At the r2SCAN level, hexagonal Mo2TiC3 [P-6m2, #187] shows a resistivity at 300 K of a square wire 8 nm wide in r2SCAN, with any correction for spin-orbit coupling of 43.3 μΩ cm, a Drude lifetime of the electrons at 300 K in r2SCAN, with any correction for spin-orbit coupling of 28.3 fs, a phonon-limited resistivity at 77 K by Ziman's formula in r2SCAN, with any correction for spin-orbit coupling of 1.27 μΩ cm, a plasma energy in r2SCAN, with any correction for spin-orbit coupling of 2.54 eV, a rise of the phonon-limited resistivity with temperature at 300 K of 0.515 % per K and a ratio of the highest to the lowest resistivity by direction in r2SCAN, with any correction for spin-orbit coupling of 2.87.

At the r2SCAN level, the (331) face of cubic Os2Pr [Fd-3m, #227] (remark: perhaps lowered by a distortion) shows a surface energy of 1.65 J/m2.

At the r2SCAN level, TiTaReOs [R-3m] shows a volume of 15.4 Å³/atom.

According to r2SCAN, Rb7BaHfNb7O24 [R3m] has a shear modulus of 60 GPa and a Young's modulus of 154 GPa.

According to r²SCAN+U, Sr2CoSbO6 [P-1] has a largest atomic moment of 2.98 μB, a magnetisation of 0.00 T and a lead of parallel spins over the best other order of -51 meV per magnetic atom.

According to r2SCAN, LaNb2B6 [Immm] has a phonon-limited resistivity at 300 K along the best direction in r2SCAN of 20.29 μΩ cm, a ratio of the highest to the lowest resistivity by direction in r2SCAN of 1.59, a phonon-limited resistivity at 77 K by Ziman's formula of 1.96 μΩ cm, a rise of the phonon-limited resistivity with temperature at 300 K in r2SCAN of 0.466 % per K, a Drude lifetime of the electrons at 300 K in r2SCAN of 9.7 fs and a plasma energy in r2SCAN of 4.55 eV.

According to r2SCAN, LiPrZn2Al2 [Cmmm] (remark: 4f moments left out) has a magnetic moment of 0.00 μB/atom.

At the HSE06 level, Zn2SiF6 [Pa-3] shows a computed least direct gap of 5.49 eV, a density of 3.37 g/cm³ and an energy above competing phases of 36 meV/atom.

At the HSE06 level, rhombohedral InSiAsS [R3m, #160] shows a complexity factor of the electrons in HSE06 of 5.7, an electron mass in HSE06, in the lightest direction of 0.28 mₑ, an electron mass in HSE06, in the heaviest direction of 0.64 mₑ, a least vertical distance from the electrons' band to the next, near its edge, in HSE06 of 0.49 eV, an assured complexity factor of the electrons in HSE06 of 5 and an assured density-of-states mass of the electrons in HSE06 of 1.03 mₑ.

At the r2SCAN level, the (11-26) surface of GaAl3As4 [R3m] shows a surface energy of 0.99 J/m2.

At the AMSET (on r²SCAN's bands) level, Cd2(CN2)S [P-4m2] (wavelength: 389, thickness: 2000, diameter: 50, bias: 3, gap: HSE06, bands: semilocal) shows a mobility of electrons in the photodiode of 29.0 cm²/(V s) and a mobility of holes in the photodiode of 11.4 cm²/(V s).

According to r2SCAN, sillimanite (Al2SiO5) (temperature: 300) has a lattice thermal conductivity in its best direction at 300 K by the Boltzmann equation in r2SCAN of 28.39 W/(m K), a mean lattice thermal conductivity with one isotope of each element at 300 K by the Boltzmann equation in r2SCAN of 18.83 W/(m K), a share of the heat-carrying phonons' scattering that is by four-phonon collisions at 300 K by the Boltzmann equation in r2SCAN of 8.4 %, a free path beyond which half of the heat is carried at 300 K by the Boltzmann equation in r2SCAN of 55.0 nm, a lattice thermal conductivity along a at 300 K by the Boltzmann equation in r2SCAN of 13.33 W/(m K) and a lattice thermal conductivity along b at 300 K by the Boltzmann equation in r2SCAN of 14.04 W/(m K). In experiments on Al2SiO5 (Pnma), the thermal conductivity is 9.11 W/(m K) (sillimanite, 298 K).

At the r²SCAN+rVV10 level, trigonal GaLiSi2SeS [P-3m1, #164] shows a density of 3.26 g/cm³, an energy above competing phases of 76 meV/atom and a cohesive energy of 4.01 eV/atom.

At the r²SCAN+rVV10 level, trigonal GaMg2SbTe2 [P3m1, #156] shows a magnetic moment of 0.00 μB/atom.

At the r2SCAN level, CaSc4B4ON2 [P3m1] shows a phonon-limited resistivity at 300 K along the best direction of 15.62 μΩ cm.

At the SCAN level, cubic SnOs4Sc3 [Im-3m, #229] shows a computed band gap of 0.00 eV.

At the PBEsol level, tetragonal Pd5MgTe2 [I4/mmm, #139] shows a magnetic moment of 0.00 μB/atom.

At the r²SCAN+rVV10 level, the (10-1) face of monoclinic IrFeGd2B4 [P21/m, #11] shows a work function of 2.84 eV.

According to r²SCAN+rVV10, Ta8WOsSb2 [Pmm2] has a formation energy of -0.17 eV/atom.

According to B3LYP, of the electrons alone, at long wavelengths, cubic AlIn3P4 [P-43m, #215] has a birefringence of 0.000 and a refractive index of 2.967.

At the r2SCAN level, hexagonal Ni3Ge [P63/mmc, #194] shows a rise of the highest Raman-active line for 1% of linear compression of 20.6 cm⁻¹.

According to phonons at Γ and the response to a field (r²SCAN), Ca2Sn [Pnma] (temperature: 600, bands: hse06, carriers: electrons, doping: 19) has a static permittivity, as AMSET was given it of 24.3 and a polar phonon's effective energy of 20 meV.

At the r2SCAN level, Ta3B2S3 [P3m1] shows a shear modulus of 37 GPa and a Young's modulus of 93 GPa.

According to r²SCAN+U, tetragonal MnZn3O4 [I-42m, #121] has a computed least direct gap of 0.74 eV.

According to r2SCAN, cubic Ru3ThB [Pm-3m, #221] has a bulk modulus of 217 GPa.

According to r²SCAN+rVV10, Ba3MgTe2S3 [Imm2] has a magnetic moment of 0.00 μB/atom.

According to strained cells' stresses (r²SCAN+rVV10), LiMgSb [P4/nmm] (temperature: 900, bands: hse06, carriers: holes, doping: 19) has a longitudinal modulus, as AMSET was given it of 48 GPa.

At the r²SCAN+rVV10 level, the (10-11) face of trigonal Cu2ThP2 [P-3m1, #164] shows a surface energy of 0.92 J/m2.

According to HSE06, triclinic Nb3TiLaPb3O14 [P1, #1] has a computed least direct gap of 2.81 eV and a computed band gap with spin-orbit coupling of 2.73 eV.

At the r2SCAN level, the (100) face of orthorhombic Al2Ga4P4S3 [Cmc21, #36] shows a surface energy of 0.59 J/m2.

According to r2SCAN, triclinic RuBi6O12 [P-1, #2] has a depth of absorption at 30.4 nm by TDDFT of 16.4 nm, a depth of absorption at 58.4 nm by TDDFT of 12.6 nm, a reflectance at 30.4 nm by TDDFT of 0.56 % and a reflectance at 58.4 nm by TDDFT of 6.7 %.

According to G0W0 from r²SCAN, with spin-orbit coupling where it matters, averaged at 300 K, over all directions, K8Bi3Ta5O24 [R-3m] has a mean electron mass by G0W0 of 0.71 mₑ.